DFT results

DFT-r2SCAN gives GeY₄ (P3̄m1, No. 164) (remark: the magnetic order is undecided) a maximum on-site magnetic moment of 0.29 μB, a magnetization of 0.00 T, a magnitude of the spin polarization at the Fermi level of 0.00 % and an energy advantage of parallel spin alignment over the best alternative arrangement of -3 meV per magnetic atom. DFT-r2SCAN predicts that Mn2Au3Si (P63/mmc) has a maximum on-site magnetic moment of 4.17 μB, a magnetization of 0.00 T, a magnitude of the spin polarization at the Fermi level of 0.00 % and an energy advantage of parallel spin alignment over the best alternative arrangement of -64 meV per magnetic atom.